TM run on InNi2Co2Sb in P-6m2, neutral vacant In site, 36-atom host supercell (remark: not the ground state; doubtful) finished: net spin moment of the cell = 16.9 μB
mTASK run on Cs3RbCd2Pb2 in Pm, neutral Cs vacancy (site 3 of 3), 32-atom cell finished: net spin moment of the cell = 1.005 μB, largest spin moment on one atom = 0.185 μB
r²SCAN+D3(BJ) run on IrRb3O4 in I4/mmm, substitutional Rh impurity at the Ir site, 1 of 4 replaced finished: net spin moment of the cell = 8 μB, largest spin moment on one atom = 0.932 μB
r²SCAN+D4 run on Bi2MgSrCs2 in P-4m2, neutral vacant Sr site, 24-atom host supercell finished: net spin moment of the cell = 2 μB, largest spin moment on one atom = 0.258 μB
MS-B86bl run on Al2B5N7 in Cm, Cd substituting for Al, 1 in 6 finished: net spin moment of the cell = 0.999 μB, largest spin moment on one atom = 0.194 μB
PBEsol run on zinc-blende GaP in F-43m, Ag substituting for Ga, 1 in 27 (remark: doubtful: the moment doesn't fit the electron count, so bands are partly filled on this k-mesh) finished: net spin moment of the cell = 0.750 μB, largest spin moment on one atom = 0.079 μB
r2SCAN run on alpha-tungsten trioxide in P4/ncc, substitutional Co impurity at the W site, 1 of 8 replaced finished: net spin moment of the cell = 3 μB, largest spin moment on one atom = 0.972 μB
MGGAC run on aluminum sulfide (Al2S3) in I4_1md, substitutional Sb impurity at the S site (3-fold site), 1 of 24 replaced finished: net spin moment of the cell = 1.011 μB, largest spin moment on one atom = 0.320 μB
TM run on AlGa3Cu4O8 in P2/m, neutral vacant Ga site (site 1 of 3), 32-atom host supercell finished: net spin moment of the cell = 3 μB, largest spin moment on one atom = 0.217 μB
r²SCAN+D4 run on Fr2Se3 in Cc, neutral vacant Fr site (7-fold site), 30-atom host supercell finished: net spin moment of the cell = 1 μB, largest spin moment on one atom = 0.116 μB
PBEsol run on Cr3InMg2S8 in R-3m, substitutional P impurity at the S site (next to 3 Cr and 1 Mg), 1 of 16 replaced (remark: not the ground state) finished: net spin moment of the cell = 17 μB, largest spin moment on one atom = 2.752 μB
HSE06 run on LaCu2O4 in I41/a, neutral Cu vacancy, 28-atom cell finished: net spin moment of the cell = 1 μB, largest spin moment on one atom = 0.686 μB
PBEsol run on CrRbS2O8 in P-3, substitutional vanadium impurity at the S site, 1 of 6 replaced finished: net spin moment of the cell = 8 μB, largest spin moment on one atom = 2.127 μB
TASK run on BiInTe in Pnma, substitutional Sb impurity at the Te site, 12.5% Sb substitution (remark: doubtful) finished: net spin moment of the cell = 0.333 μB, largest spin moment on one atom = 0.057 μB
r²SCAN+D3(BJ) run on NaH4AsO5 in P2_1/m, substitutional Si impurity at the As site, 1 of 4 replaced finished: net spin moment of the cell = 1 μB, largest spin moment on one atom = 0.659 μB
r2SCAN run on Ti2MgCaO6 in R3, neutral vacant Ca site, 40-atom host supercell finished: net spin moment of the cell = 2 μB, largest spin moment on one atom = 0.446 μB